Q: What does SevenNet-l3i5 (machine-learned potential) give for the (001) facet of stishovite (silicon dioxide) [P42/mnm] (6.7 Å film)?
A: The surface energy σ is 2.56 J/m2.
Measurements on SiO2 (amorphous) find a mean surface energy of 0.259 J/m² (296 K, surface in air, HF solution calorimetry).

Task: estimate the PBE result for the (001) facet of MgPb [Pmma] (21.4 Å film) (remark: doubtful: it includes the strain energy of another functional's geometry).
Answer: surface energy σ 0.36 J/m2

Task: estimate the PBE result for the (110) facet of CoNi3B2 [Fmm2] (5.4 Å film).
Answer: surface energy σ 2.40 J/m2

Task: estimate the PET-OMat-S (machine-learned potential) result for the (11-20) facet of AuInTe2 [P3m1] (4.6 Å film).
Answer: surface energy σ 0.09 J/m2

Q: What does LDA give for the (110) facet of Al3PN2 [Cmc21] (5.0 Å film) (remark: doubtful: it includes the strain energy of another functional's geometry)?
A: The surface energy σ is 1.46 J/m2.

Q: What does PBEsol give for the (010) facet of BaZrFe4P4 [C2/m] (5.7 Å film) (remark: doubtful: it includes the strain energy of another functional's geometry)?
A: The surface energy σ is 1.74 J/m2.

Q: What does SevenNet-l3i5+D3(BJ) (machine-learned potential) give for the (100) facet of LiBeP [P4/nmm] (3.6 Å film)?
A: The surface energy σ is 1.02 J/m2.

Task: estimate the PBE result for the (100) facet of hafnium dioxide (HfO2) [P42/nmc] (10.8 Å film).
Answer: surface energy σ 0.92 J/m2